Computed values

| formula | symmetry | system | functional | remark | result |
|---|---|---|---|---|---|
| CdTe | F-43m, no. 216 | twin lamella with a thickness of 3d (d = interplanar spacing) on (111), both faces together | PBEsol on r²SCAN geometries | not checked against measurements | fault energy per unit area 11.7 mJ/m² |
| Zn | P63/mmc, no. 194 | coherent twin boundary with (10-12) as the twin plane | r2SCAN | not checked against measurements | fault energy per unit area 197 mJ/m² |
| Os | P63/mmc | extrinsic stacking fault on (0001) | LDA on r²SCAN geometries | not checked against measurements | fault energy per unit area 1219 mJ/m² |
| intrinsic fault in the (111) stacking of a random fcc Ag0.5Pd0.5 alloy | - | without segregation | RPBE on r²SCAN geometries | the same calculation in r2SCAN missed its lab check | stacking fault energy 47.9 mJ/m² |
| Zr | P63/mmc, no. 194 | (0001) extrinsic stacking fault | PBEsol on r²SCAN geometries | not checked against measurements | fault energy per unit area 261 mJ/m² |
| AlN | P63mc, no. 186 | (10-10) IDB*, under 2% tensile biaxial strain in the plane | LDA on r²SCAN geometries | not checked against measurements | fault energy per unit area 193 mJ/m² |
| BAs | F-43m, no. 216 | coherent twin boundary with (111) as the twin plane, a rotation twin, under 2% compressive biaxial strain in the plane | LDA on r²SCAN geometries | not checked against measurements | fault energy per unit area -25.6 mJ/m² |
| SiC | F-43m, no. 216 | coherent twin boundary with (111) as the twin plane, a rotation twin, with 10×10²⁰ free electrons per cm³ | HSE06 on r²SCAN geometries | not checked against measurements; the cell has little or no gap | fault energy per unit area 38.7 mJ/m² |